DFT results

According to r²SCAN+rVV10, MgCdTeSe in R3m has an ε<sub>static</sub> (polaron model input) of 8.5 and an average LO phonon energy of 29 meV.